Computed values

| formula | symmetry | case | theory | remark | surface energy per unit area [J m-2] |
|---|---|---|---|---|---|
| Sr1 Tl1 | #221 | (110) face, 8.5 Å thin film | r2SCAN | - | 0.58 |
| C1 Ti4 | #166 | (10-11) face, 7.7 Å thin film | PET-OMat-S (machine-learned potential) | - | 1.86 |
| Mg1 Ni1 Si1 | #129 | (100) face, 7.7 Å thin film | PET-OMat-S (machine-learned potential) | - | 1.16 |
| Ag2 B1 Ga1 S4 | #82 | (100) face, 11.0 Å thin film | r2SCAN+rVV10 | - | 0.89 |
| YCuS2 | P3m1 | (11-20) surface, 7.7 Å film | r2SCAN | - | 0.73 |
| Au1 La1 Si1 Zn2 | #44 | (100) face, 12.7 Å thin film | r2SCAN+SOC | doubtful: it includes the strain energy of another functional's geometry | 1.25 |
| Cu5Sn | Cmmm | (100) surface, 3.8 Å film | HSE06 | doubtful: it includes the strain energy of another functional's geometry | 1.12 |
| Al1 Ni8 | #139 | (001) face, 7.0 Å thin film | PBEsol | - | 2.63 |